Calculated properties

1. SiSe₂F₅ (C2/m, #12): r2SCAN+rVV10 compression modulus 40 GPa
2. MgFeCr₄O₈ (Cm, #8): r2SCAN+U elastic stiffness constant C44 63.4 GPa, elastic stiffness constant C55 67.7 GPa, elastic stiffness constant C66 72.9 GPa, elastic stiffness constant C15 -12.7 GPa, elastic stiffness constant C25 22.0 GPa, elastic stiffness constant C35 9.5 GPa
3. Na₃PaNp₂S₆ (C2/m, #12): r²SCAN magnetic moment 0.8 μB/atom
4. BaLa2Fe2O7 (I4/mmm): HSE largest sphere-integrated Fe moment magnitude 3.94 μ_B
5. Na₃ScPu₂Se₆ (C2/m, #12): r2SCAN+rVV10 site-projected magnetic moment of Sc 0.03 μ_B, site-projected magnetic moment of Pu 4.80 μ_B
6. LaAu₂In₂ (P4/nmm, #129): r²SCAN average partial charge on lanthanum by Bader partitioning 1.64 e, average partial charge on gold by Bader partitioning -1.15 e, average partial charge on indium by Bader partitioning 0.34 e
7. Ca₂VWO₆ (C2/m, #12): r2SCAN+U shifted to the HSE06 gap index of refraction at 589 nm along a principal axis tilted 37° from b 1.50, index of refraction at 23° to the a-axis for a wavelength of 589 nm 1.23, refractive index n for 589 nm light polarised at 41° to the c axis 1.02
8. IrSbP (P2₁/c, #14): HSE calculated smallest direct gap 1.49 eV, calculated energy gap including spin-orbit interaction 1.40 eV, calculated direct band gap with SOC 1.40 eV
9. Fe₆GeB₂ (Immm, #71): r²SCAN saturation magnetic polarisation J_s 1.78 T, spin polarization at E_F -42 %
10. BaSbTe₃ (P2₁2₁2₁, #19): r2SCAN+SOC VB spin splitting 33 meV, spin-orbit-induced spin splitting in the conduction band 25 meV
11. Ca₂Cu (C2/m, #12): r²SCAN interband ε_2 at 0.5 eV 79, interband ε_2 at 0.75 eV 52, interband ε_2 at 1 eV 27, interband ε_2 at 1.25 eV 15, interband ε_2 at 1.5 eV 9.9, interband ε_2 at 2 eV 5.3
12. CsBiGeTe3 (P21/m): HSE calculated smallest direct gap 1.40 eV, calculated energy gap including spin-orbit interaction 0.78 eV, calculated direct band gap with SOC 1.01 eV
13. TiPdPt₂ (P4/mmm, #123): r²SCAN electric field gradient V_zz at Ti -0.90 ×10²¹ V/m², η_Q(Ti) 0.00, Ti quadrupolar coupling magnitude 5.38 MHz, highest pure quadrupole resonance frequency of titanium 1.15 MHz, electric field gradient V_zz at Pd -6.12 ×10²¹ V/m², η_Q(Pd) 0.00
14. Tl₂SrBr₄ (C2/m, #12): r2SCAN+rVV10 shifted to the HSE06 gap photon energy at which the direct absorption coefficient reaches 1 μm⁻¹ 3.99 eV, calculated onset energy in excess of the band gap E_g 0.00 eV, photon energy at which the direct absorption coefficient reaches 10 μm⁻¹ 4.48 eV, coefficient of direct absorption for 589 nm light 0.00 per μm, maximum theoretical PV efficiency for a 0.5-micrometer-thick absorber (direct absorption only) 0.0 %
15. Y₄Mg₅Co₂ (P2/m, #10): r²SCAN average Bader volume per Y atom 20.0 Å³, average Bader volume per Mg atom 26.0 Å³, average Bader volume per Co atom 30.8 Å³
16. SrAu4Ga4 (P42/nmc): r²SCAN electric field gradient V_zz at Sr -4.19 ×10²¹ V/m², η_Q(Sr) 0.00, Sr quadrupolar coupling magnitude 30.9 MHz, highest pure quadrupole resonance frequency of strontium 5.15 MHz, electric field gradient V_zz at Ga 2.16 ×10²¹ V/m², η_Q(Ga) 0.38